Simulation summary

A surface Co atom (bonded to 9 Co, and to S of the adsorbate; 0.1 Å above the adsorbate-free surface's top heavy atom; one of 2 alike) beside reacted BuSH (split into C4H9S (on Co) and H (on Co)) on bare Co(0001) (coverage 1.19 per nm²) was studied in r²SCAN ΔSCF on r²SCAN+rVV10 geometries (remark: its lab check passed, but had no case like this; other products may be lower; about the mean of a spin-split line), where its EB(Co 2p3/2) − EB(substrate Co 2p3/2) equals -0.13 eV, its initial-state contribution to the Co 2p3/2 core-level shift relative to the substrate peak equals -0.17 eV and its Co 2p3/2 XPS shift due to final-state effects, measured from the substrate's own peak equals 0.04 eV.

Within PBEsol ΔSCF on r²SCAN+rVV10 geometries, a surface Co atom (bonded to 7 Si, and to S of the adsorbate; 0.6 Å below the adsorbate-free surface's top heavy atom) beside intact adsorbed SO2 on CoSi₂(111) (bare, Si-Co-Si termination) (surface concentration Γ = 0.91 nm⁻²) (remark: its lab check passed, but had no case like this) is found to have an EB(Co 2p3/2) − EB(substrate Co 2p3/2) of 0.15 eV.